Calculations on ordered Mg0.5Zn0.5O (space group R-3m) with LDA (VWN) (remark: doubtful: it includes the strain energy of another functional's geometry) yield a total energy with respect to the Pna21 structure of -13.62 meV/atom.